BaPd2Sb2, thin film exposing the (100) face, about 7 Å thick, with Ni for the outermost Pd | r2SCAN meta-GGA | mean density of states in a window of roughly ±0.2 eV centred on E_F: 0.772 states/eV per atom
TaWC2, thin film exposing the (11-20) face, about 7 Å thick, with Nb for the outermost Ta | r2SCAN meta-GGA | mean density of states in a window of roughly ±0.2 eV centred on E_F: 0.532 states/eV per atom